First-principles data

r²SCAN predicts that polar orthorhombic (Pca21) HfO2 with Si on 6.25% of the cation sites, with the dopants filling adjacent cation planes in turn, normal to the polar phase's b axis (stress-free, Hf30Si2O64 cell, single domain, axis 1 the long one and 3 along the polarization as counted from fluorite) (remark: not checked against measurements; the polar phase is strongly distorted; linear only in small strains) has an elastic constant C44 of 72 GPa, an elastic constant C55 of 34 GPa and an elastic constant C66 of 64 GPa.

r2SCAN+rVV10 predicts that polar orthorhombic (Pca21) HfO2 with Ce on 6.25% of the cation sites ((001) film with εxx = εyy = +3% in the film plane, one quasirandom Hf30Ce2O64 supercell, monodomain, index 1 for the long axis, index 3 for the polarization direction relative to fluorite) (remark: not checked against measurements) has an elastic constant C44 of 85 GPa, an elastic constant C55 of 52 GPa and an elastic constant C66 of 92 GPa.